Formula  Symmetry  Functional  Bulk modulus K [GPa]
Nd4O4Se3  Amm2, No. 38  r2SCAN+rVV10  91